DFT results

At the sX-LDA level, a 2D sheet of Sn3Ge2S2Se8 [Cm] (2L) shows a calculated smallest direct gap of 0.705 eV.
According to vdW-DF2, MnNi4 [C2/m] has a density of states within about 0.4 eV of the Fermi level of 1.766 states/eV per atom, a spin polarisation near the Fermi level of -20.80 % and a largest spin moment on one atom of 1.658 μB. As measured, Ni0.8Mn0.2 (alloy) has an ordered moment of 0.98 μB (for Mn, 96 K, in 20 kOe field, neutron diffuse scattering).
According to HSE06, a (10-10) slab of RuRh2Ga3 [P-3m1] (film thickness 7.3 Å) has a density of states within about 0.2 eV of the Fermi level of 0.389 states/eV per atom.
At the r2SCAN level, a (10-10) slab of MgCd2Zn3S6 [P31m] (film thickness 5.9 Å) shows an electron affinity of 3.5 eV.
According to PBEsol, a (010) film of Ga2PAs (about 14 Å thick ({11-20} on the underlying hexagonal axes), with Sb for the outermost As) has an ionization energy of 4.8 eV.
At the LDA level, a neutral Al-on-Co antisite (Al(Co)) in CoAl2 [P4/mmm] (Al-rich environment, 24 atoms per supercell) shows a defect formation energy of 1.2 eV.
At the r2SCAN level, Pt substituting for Sn in CaSnO3 [R-3] (1 in 8) shows a substitution energy of 3.8 eV.
At the PBEsol+D3(BJ) level, a (100) slab of CaO2 (calcium peroxide) [Pna21] (film thickness 7.0 Å) (remark: doubtful: it includes the strain energy of another functional's geometry) shows a surface energy of 1.5 J/m2.